[PBE0-D3(BJ)//ωB97X-D3(BJ)] the reactant complex of the gas-phase protolysis InF3 + HI → InF2I + HF, singlet (remark: not checked against measurements): enthalpy at 298 K relative to the separated reactants = -49.7 kJ/mol
[scalar-relativistic PBE0] an isolated pair of neutral Kr and Re atoms, lowest electronic state found, relative to the separate atoms (remark: not checked against measurements; lacks spin-orbit coupling, which matters here): interaction energy (1.1 Å apart) = 144.6 eV, interaction energy (1.2 Å apart) = 94.28 eV, interaction energy (1.3 Å apart) = 62.55 eV, interaction energy (1.4 Å apart) = 41.74 eV, interaction energy (1.5 Å apart) = 27.99 eV, interaction energy (1.6 Å apart) = 18.94 eV
[RPBE//rev-vdW-DF2] the reaction SiH2I* → SiH2* + I* on Si-terminated PtSi(011) (axes b < a < c): activation barrier from the adsorbed reactant = 0.50 eV
[r²SCAN] amorphous-phase In2O3, O atom (of a hydroxyl; neighbours In at 2.23 Å (which has 6 O), In at 2.28 Å (6 O), In at 2.38 Å (6 O), In at 2.58 Å (6 O); H at 0.970 Å; 0.97 Å from the defect) at interstitial H (charge +1; as a hydroxyl; nearest metals In at 2.5 Å, In at 2.5 Å, In at 2.6 Å, In at 2.7 Å and In at 2.8 Å) (remark: not checked against measurements; a learned potential made the glass; without the cell's charged background, about 0.2 eV higher per unit of positive charge; with the core hole its sign may differ): initial-state O 1s binding-energy shift (relative to its element's mean in the defect-free film) = 0.84 eV, initial-state O 1s binding-energy shift (relative to the same atom without the defect) = 1.57 eV